| formula | system | theory | remark | result |
|---|---|---|---|---|
| indium phosphide | cobalt interstitial | r²SCAN+rVV10 with HSE06 band edges | a lower state may be missing; less sure for a partly filled d or f shell; a charge may not be stable | transition level above valence band (+2/+1) 0.24 eV; transition level below conduction band (+2/+1) 1.18 eV |
| amorphous InGaZnO4 of low density (4.75 g/cm³) | H atom (neighbours Zn at 1.68 Å (which has 3 O), Ga at 1.95 Å (4 O); nearest O at 2.62 and 2.69 Å) at interstitial H (charge 0; as H on metal; nearest metals Zn at 1.7 Å, Ga at 2.0 Å, Zn at 3.3 Å, Zn at 3.7 Å and In at 3.7 Å) | HSE06 on r²SCAN geometries | a learned potential made the glass; the structure isn't a minimum in HSE06; this form is never the stable one in HSE06 | net s spin on the atom (in its PAW sphere) 0.160 electrons |